{"formula": "monoclinic K3LaF6", "sg": "C2/m", "xc": "GGA-PBEsol", "remark": "doubtful", "hole mass (harmonic mean over directions) [m_e]": 5.323}
{"formula": "Cu2CrS4", "sg": "P-42m", "xc": "rVV10", "remark": "doubtful: the gap is so narrow that the bands may be inverted", "hole mass (harmonic mean over directions) [m_e]": 0.823}
{"formula": "Ca5ZnO6", "sg": "C2/m", "xc": "r²SCAN", "remark": "doubtful", "hole mass (harmonic mean over directions) [m_e]": 1.251}
{"formula": "orthorhombic CaZnS2", "sg": "Pmmn", "xc": "GGA-PBEsol", "hole mass (harmonic mean over directions) [m_e]": 0.467}
{"formula": "In3Ga3SSe5", "sg": "Cm", "xc": "DFT-LDA", "hole mass (harmonic mean over directions) [m_e]": 0.219}
{"formula": "Ba2CN2I2", "sg": "C2/m", "xc": "r2SCAN+SOC", "hole mass (harmonic mean over directions) [m_e]": 1.217}
{"formula": "rhombohedral KRb3CdP2", "sg": "R3m", "xc": "r²SCAN", "remark": "doubtful", "hole mass (harmonic mean over directions) [m_e]": 2.704}
{"formula": "Ag3ScAl2O6", "sg": "C2/m", "xc": "GGA-PBEsol", "remark": "doubtful", "hole mass (harmonic mean over directions) [m_e]": 2.437}
{"formula": "monoclinic InGaAl4SbAs5", "sg": "Cm", "xc": "GAM", "remark": "doubtful: the gap is so narrow that the bands may be inverted", "hole mass (harmonic mean over directions) [m_e]": 0.105}
{"formula": "rhombohedral CuSiAsS", "sg": "R3m", "xc": "r2SCAN+SOC", "hole mass (harmonic mean over directions) [m_e]": 0.384}
{"formula": "Na2CdTiO4", "sg": "I-4", "xc": "DFT-LDA", "hole mass (harmonic mean over directions) [m_e]": 2.714}
{"formula": "monoclinic Ca6Si2SO", "sg": "C2/m", "xc": "PBEsol+D3", "hole mass (harmonic mean over directions) [m_e]": 0.187, "shear modulus (Hill average) [GPa]": 24.12, "Young's modulus (Hill average) [GPa]": 62.85, "Poisson's ratio (Hill average)": 0.303, "longitudinal speed of sound in a polycrystal [km/s]": 5.885, "transverse speed of sound in a polycrystal [km/s]": 3.130}